{"formula": "α-LiAlO2", "sg": "R-3m", "case": "+2.4% uniaxial strain along [1-100], other dimensions held", "xc": "GW (G0W0 from PBE)", "calculated band gap [eV]": 8.44}
{"formula": "WO2", "sg": "Pa-3", "xc": "PBEsol", "calculated band gap [eV]": 0.00}
{"formula": "cadmium(II) sulfide (CdS)", "sg": "P63mc, hexagonal", "case": "in the unit cell of CdSe", "xc": "PBEsol", "calculated band gap [eV]": 0.79, "experiment": "unstrained CdS (wurtzite, P63mc): band gap 2.42 eV (at Γ)"}
{"formula": "Pt2Sn2S7Se", "sg": "Cm, monoclinic", "case": "-1.5% [100] uniaxial strain", "xc": "r2SCAN+D3(BJ)", "calculated band gap [eV]": 1.15}
{"formula": "SnSi3O8", "sg": "Immm, orthorhombic", "xc": "HSE06", "calculated band gap [eV]": 5.21}
{"formula": "Sn2GeSi3N8", "sg": "Pm", "case": "+0.5% biaxial strain in the (001) plane", "xc": "PBEsol", "calculated band gap [eV]": 1.96}
{"formula": "Al2Ga3InP6", "sg": "P-4m2, tetragonal", "case": "(110) biaxial strain, ε = -3%", "xc": "LDA", "calculated band gap [eV]": 1.00}
{"formula": "Li2PbPSb", "sg": "P4mm", "xc": "PBEsol", "calculated band gap [eV]": 0.00}